Calculated properties

| Compound | Space group | Case | Functional | Remark | Result |
|---|---|---|---|---|---|
| rhombohedral Au₂Cu₃InSn₆ | No. 148 | In_Au⁰, 24-atom cell | PBEsol | - | D(E) averaged from about 0.4 eV below to about 0.4 eV above EF 0.390 states/eV per atom |
| rhombohedral Zr₈Ga₄B₃C | No. 166 | - | HISS | - | calculated E_gap 0.00 eV |
| Pd2Cu2InSn | I4mm | (100) surface, 7.5 Å film | vdW-DF2 | - | WF 4.50 eV |
| monoclinic MoVW₂Se₈ | No. 3 | - | r2SCAN+rVV10 | - | D(E) averaged from about 0.4 eV below to about 0.4 eV above EF 0.354 states/eV per atom |
| orthorhombic Pd₃B | No. 62 | Cu_Pd (13-fold site), 1 in 24 | r2SCAN+SOC | doubtful: it includes the strain energy of another functional's geometry | substitution energy 0.40 eV |
| monoclinic ordered Sn₀.₆Ge₀.₄ | No. 8 | Sb_Sn (site 6 of 6), 1 in 18 | PBEsol | - | D(E) averaged from about 0.4 eV below to about 0.4 eV above EF 0.436 states/eV per atom |
| Sr2MgPt2Sn3 | Cm | Bi substituting for Sn (site 3 of 3), 1 in 12 | r2SCAN | - | substitution energy 0.48 eV |
| hexagonal Ti₂Sn | No. 194 | Sb_Sn, 6.25% Sb | PBEsol | - | D(E) averaged from about 0.4 eV below to about 0.4 eV above EF 0.931 states/eV per atom |
| In2Al5P3As4 | R3m | Sn substituting for P (next to 4 Al), 1 in 9 | HSE06 | doubtful: it includes the strain energy of another functional's geometry | substitution energy 2.79 eV |
| orthorhombic La₇Pt₂Te₂ | No. 44 | - | HISS | - | D(E) averaged from about 0.4 eV below to about 0.4 eV above EF 0.769 states/eV per atom |
| monoclinic BaAuSbSe₃(010) slab | No. 11 | 8.1 Å film | HSE06 | - | ionization potential (IP) 5.37 eV |
| monoclinic Sn₂MnTe₄(100) slab | No. 12 | 20.3 Å film | r2SCAN | - | D(E) averaged from about 0.2 eV below to about 0.2 eV above EF 0.451 states/eV per atom; spin polarisation near the Fermi level 11.89 %; maximum spin magnetic moment on a single atom 4.028 μB |
| rhombohedral ordered AlAs₀.₅Sb₀.₅ | No. 166 | V_Al⁰, 28-atom cell, from the pure elements | HSE06 | doubtful: it includes the strain energy of another functional's geometry | defect formation energy 0.39 eV |
| orthorhombic InGa₂As₃ | No. 20 | Mg_In, 1 in 4 | PBEsol | doubtful: it relaxed to a cell whose proportions differ from the given one's by over 8% | calculated widest band gap in the vicinity of the Fermi level 0.221 eV; calculated occupied-unoccupied gap 0.000 eV |
| tetragonal Ag₉ZnIn₂ | No. 123 | Agᵢ⁰, 24-atom cell, from the pure elements | r2SCAN+D3(BJ)+SOC | doubtful: it includes the strain energy of another functional's geometry | defect formation energy 2.66 eV |
| orthorhombic RuInPb | No. 74 | - | PET-OMAD-S (machine-learned potential) | doubtful: the cell and its end members may not have kept one structure | ΔE_mix vs. P4/mmm RuIn₂ and P4/mmm RuPb₂ 19.70 meV atom⁻¹ |